DFT results

manganese (Mn) (P6_3/mmc), substitutional Ni dopant (site 1 of 2), 4.17% Ni by r²SCAN => a-axis lattice constant 2.458 Å, lattice constant c 11.95 Å, average of the 12 shortest interatomic distances from the doping site 2.452 Å, volume change per atom -0.081 %
CuPt2 (Cmcm), (100) facet, 3.8 Å film by r²SCAN => mean density of states in a window of roughly ±0.2 eV centred on EF 1.312 states/eV per atom
AlZnCa4 (P4/mmm), neutral Al-on-Ca antisite (4-fold site), 24-atom cell, from the pure elements by HSE (remark: doubtful: it includes the strain energy of another functional's geometry) => defect formation enthalpy ΔHf -0.11 eV
GaCd2AgSe4 (Cm), (010) facet, 4.2 Å film by r2SCAN+D4 => E_vac − E_VBM 5.85 eV
sodium aurate (NaAuO2) (Cmcm), (100) facet, 7.2 Å film by r2SCAN+D4 => E_vac − E_VBM 4.80 eV
orthorhombic calcium titanate (Pnma), (001) facet, 8.0 Å film by r²SCAN => conduction band minimum below the vacuum level 3.72 eV
ordered Hf0.5Zr1.5SnN (P3m1), Ti-for-Zr substitution (site 1 of 3), 1 in 12 by r2SCAN+SOC => energy of substitution 0.27 eV
MoHf2Ti2C5 (R-3m) by r²SCAN => a-axis lattice constant 3.151 Å, lattice constant c 38.64 Å
ordered Mg0.2Zn0.1Hg0.7S0.6Se0.4 (C2) by PET-OMat-S (machine-learned potential) => polycrystalline shear wave velocity 1.618 km s⁻¹, θD from elastic constants 180.7 K
TiSnPt2Se8 (P3m1) by r2SCAN+D3(BJ) => a-axis lattice constant 3.712 Å, lattice constant c 22.78 Å
CuTiZr2, thin (110)-oriented layer, about 11 Å thick by HSE => theoretical energy band gap 0.00 eV
tetragonal Cu3AsS4, O-for-S substitution, 1 in 16 by HSE => mean density of states in a window of roughly ±0.4 eV centred on EF 0.013 states/eV per atom
Sc3Ru2PdIn3 (P-62m) by PET-OMAD-S (machine-learned potential) (remark: without LO-TO splitting) => highest phonon wavenumber at q = 0 (without LO–TO splitting) 232 1/cm
Mo3S5Se (P3m1), neutral Mo-on-S antisite (site 3 of 5), 36-atom cell, from the pure elements by TM (remark: doubtful: it includes the strain energy of another functional's geometry) => defect formation enthalpy ΔHf 5.35 eV
BiIn6Ti15As2 (Fmmm) by r²SCAN => average distance from As to its 12 nearest neighbors 2.842 Å
Ti3Ir2Zn3 (P-62m) by MACE-MPA-0 (machine-learned potential) (remark: without LO-TO splitting) => highest phonon wavenumber at q = 0 (without LO–TO splitting) 243 1/cm
Sn3CdSe4 (R-3m) by PET-OMat-S (machine-learned potential) => modulus of rigidity (Hill average) 16.95 GPa, Hill Young's modulus EH 45.67 GPa, C11 70.18 GPa, C12 38.94 GPa, C13 40.22 GPa, C33 68.16 GPa
W13TaTi4 (P3m1), close pair by r²SCAN (remark: doubtful: the reference from which the result counts may be unsound) => pair binding energy (negative = bound) 0.184 eV
NiPdCo4 (P3m1), (11-20) facet, 3.8 Å film by GGA-PBEsol => surface energy per unit area 2.58 J/m2
CsAu2F7 (C2/c), (001) surface, 9.4 Å film by HISS+SOC => theoretical min. direct gap 5.059 eV
Li2ZnGeSe4 (Pc), Br substituting for Se (site 3 of 4), 1 in 16 by r²SCAN => energy of substitution 0.24 eV
Rh3Pu (Pm-3m) by HISS => mean density of states in a window of roughly ±0.2 eV centred on EF 1.528 states/eV per atom, average band velocity magnitude at EF 2.963 10⁵ m/s
A15 V3Ir (Pm-3n), Ni substituting for Ir, 1 in 8 by r²SCAN => energy of substitution 1.71 eV
Al3In4Sb7 (Cm), S-for-Sb substitution (site 7 of 7), 1 in 21 by HSE => theoretical E_LUMO − E_HOMO 0.000 eV